Formula  Space group  Theory  Result
NaCo2Mo2O10H3  C2/m  r2SCAN+U  distance between the nearest oxygen and hydrogen atoms 0.98 Å; distance between the nearest molybdenum and oxygen atoms 1.73 Å; distance between the nearest cobalt and oxygen atoms 2.09 Å; distance between the nearest sodium and oxygen atoms 2.44 Å
sodium indium thorium bromide NaInThBr6  P-31c  r2SCAN+rVV10  distance between the nearest thorium and bromine atoms 2.85 Å; distance between the nearest sodium and bromine atoms 2.93 Å; distance between the nearest indium and bromine atoms 3.23 Å